Simulation summary

Compound, Space group, Case, Functional, Remark, Surface energy [J m⁻²]
(11-20)-oriented WC-type ZrS surface, #187, 5.2 Å slab, PBEsol, doubtful: it includes the strain energy of another functional's geometry, 1.77
(100)-oriented GaPd2Sb surface, #31, 5.6 Å slab, PBEsol, -, 1.17
(10-10)-oriented Ga3In2AlAs6 surface, #157, 12.3 Å slab, PBEsol, -, 0.54
(001)-oriented AuCd-type IrMo surface, -, 9.7 Å slab, r2SCAN, doubtful: it includes the strain energy of another functional's geometry, 2.63